HSE06 hybrid DFT predicts that vanadium incorporated on the molybdenum sublattice in tetragonal intermetallic MoCu [P4/mmm] (substitution level 1/16) has an energy of substitution of -0.30 eV. MACE-MPA-0 (machine-learned potential) predicts that Mg substituting for Ti (site 3 of 3) in Ti5Ir3 [P4/mmm] (1 in 20) has an energy of substitution of 1.10 eV. r²SCAN+SOC gives Sr substituting for Ba (next to 4 Ag and 3 Cu) in Ba2AgCu [Pmc21] (1 in 16) (remark: doubtful: it includes the strain energy of another functional's geometry) an energy of substitution of -0.06 eV. DFT-LDA gives boron incorporated on the aluminum sublattice (site 2 of 3) in rhombohedral InAl5N4As2 [R3] (substitution level 1/10) (remark: doubtful: it includes the strain energy of another functional's geometry) an energy of substitution of 2.84 eV.